Calculated properties

Task: estimate the r²SCAN+U+rVV10 result for MnTaO4 (space group P-1, No. 2).
Answer: ΔE_f -2.70 eV atom⁻¹